First-principles data

Within r2SCAN+rVV10, Er on In's site in zinc-blende InSb (space group F-43m) is found to have a Bader charge of the Er atom (defect charge 0) of 1.62 e.